When molybdenum tungsten oxide (MoWO6) (P4mm) (-3% biaxial strain parallel to (001), zero out-of-plane strain) is calculated with r2SCAN, the theoretical E_gap is 0.46 eV. We ran optB88-vdW on PbSiCSn (Pmm2) (using the GeSiCSn cell parameters) and found that its theoretical E_gap is 0.00 eV. We ran PBEsol+DMFT on zirconium vanadium telluride (ZrV2Te4) (C2/m) (remark: not the ground state) and found that its theoretical E_gap is 0.00 eV. When intermetallic NbNi2Al3 (P4/mmm) is calculated with AM05, the theoretical E_gap is 0.00 eV. When intermetallic TaTiNbMo3 (P2/m) is calculated with r2SCAN, the theoretical E_gap is 0.00 eV. We ran r2SCAN+D3(BJ)-ATM on strontium ruthenium zinc oxide (Sr2RuZnO6) (I4/m) and found that its theoretical E_gap is 0.00 eV. We ran r2SCAN0 on yttrium scandium oxide (YSc3O6) (R-3) and found that its theoretical E_gap is 7.08 eV. When SnGe4Si7 (P3m1) is calculated with vdW-DF2, the theoretical E_gap is 0.00 eV.